Simulation summary

formula & space group & case & method & remark & result & expt. \\
\hline
MoHfS$_{4}$ & P$\bar{6}$m2 & - & DFT-LDA & - & bulk modulus 60 GPa & - \\
Cd$_{2}$ZnSe$_{2}$Te & Immm & - & DFT-LDA & - & volume 22.0 Å³/atom & - \\
CoSO4 & Pnma & - & r2SCAN meta-GGA & - & net magnetic moment 0.00 μB/atom & - \\
CdI$_{2}$ & R$\bar{3}$m & - & DFT-LDA & - & mean electronic relative permittivity 5.573; long-wavelength refractive index (mean over directions) 2.361; birefringence (extraordinary less ordinary index) -0.196 & CdI2 (phase not stated): electronic permittivity = 4.3 (along c, infrared reflectivity), refractive index = 2.7 (at 600 nm), size of the birefringence = 0.3 (single crystal, at 400 nm, approximate, uniaxial negative, near absorption threshold) \\
VS$_{2}$ & - & ultrathin sheet & PBEsol+U & - & lowest optical phonon at the zone centre (negative if imaginary) 214.3 cm⁻¹ & - \\
Cu2InAlO4 & C2/m & - & DFT (PBE) & doubtful & hole mass (harmonic mean over directions) 3.385 m_e & - \\
Pt$_{4}$GeSi & P$\bar{6}$m2 & under 2.5 GPa pressure & DFT (PBEsol) & - & volume 14.8 Å³/atom & - \\
SnHfO$_{4}$ & Pnc2 & - & GW (G₀W₀@PBE) & - & calculated band gap 4.62 eV & - \\
beta-cristobalite SiO$_{2}$ & I$\bar{4}$2d & - & DFT (PBEsol) & - & mean electronic relative permittivity 2.218 & SiO2 (phase not stated): electronic permittivity = 2.3 (square of refractive index) \\
CoSe & P6$_{3}$/mmc & under 3 GPa pressure & DFT (PBEsol) & - & lowest optical phonon at the zone centre (negative if imaginary) 107.5 cm⁻¹ & - \\
SiGe & R$\bar{3}$m & - & SevenNet-0 (machine-learned potential) & - & volume 21.9 Å³/atom & - \\
TaNbMo2C2 & P3m1 & - & r2SCAN meta-GGA & - & density of states within about 0.2 eV of the Fermi level 0.353 states/eV per atom & - \\
W$_{3}$S$_{5}$Se & - & ultrathin sheet, uniaxial strain of +2.25% parallel to the shortest primitive vector & DFT (PBE) & - & mean electron effective mass 0.29 m_e & - \\
RuNi & P4/mmm & - & PET-OMat-S (machine-learned potential) & without LO-TO splitting & highest zone-center phonon frequency 231 cm-1 & - \\
Hf$_{2}$Ti$_{2}$C$_{3}$N & R$\bar{3}$m & (0001) in-plane biaxial strain of +2% & DFT (PBEsol) & - & calculated band gap 0.00 eV & - \\
MgCdZn2O4 & Pm & - & HSE06@PBE & - & calculated smallest direct gap 2.305 eV & - \\